Calculated properties

Task: estimate the PBEsol on HSE06 geometries result for a defect pair of a substitutional F impurity at the O site and a substitutional N impurity at the O site (FO–NO) in HfZrO₄ (Pc) (polar orthorhombic phase, Hf and Zr in alternate (001) planes, charge -1, spin 1/2, on the O site with 1 Hf and 2 Zr at a mean 2.11 Å and the O site with 2 Hf and 2 Zr at a mean 2.19 Å, about C1 symmetry, nucleus: Hf with 7 O at 2.05 to 2.26 Å, 3.24 Å from the atom with the most spin).
Answer: spin density integrated over the atom's Voronoi cell 0.083 electrons

Task: estimate the PBEsol on HSE06 geometries result for a defect pair of a substitutional vanadium impurity at the Si site and H in an interstitial position in 4H-SiC (P6₃mc) (4H polytype, charge +1, spin 1/2, on the quasi-cubic site of Si, about C1 symmetry, nucleus: V with 1 H at 1.85 Å, 4 C at 1.89 to 2.19 Å and 3 Si at 2.55 to 2.62 Å, part of the defect and with the most spin).
Answer: spin density integrated over the atom's Voronoi cell 0.803 electrons